## orthorhombic Mo3TiTe8 in Pmm2, Sb_Te (site 3 of 4), 1 in 16
r2SCAN+rVV10 results
a-axis lattice constant: 3.527 Å
b-axis length: 14.14 Å
lattice constant c: 6.214 Å
⟨d⟩ from the doped site to its 3 NNs: 2.834 Å
per-atom volume change ΔV/V0: -0.706 %

## AlCu2Ba, (10-10)-oriented slab, about 7 Å thick (on the ordered crystal's own axes)
PBEsol results
a-axis lattice constant: 4.279 Å
b-axis length: 11.21 Å
average distance from each atom to its closest neighbor: 2.606 Å
thickness between the outermost atoms: 6.176 Å